Computed values

[PBEsol] GeSi3O8 [Cmmm], +1.6% biaxial strain in the (001) plane, other dimensions held: mean electron mass = 0.40 electron masses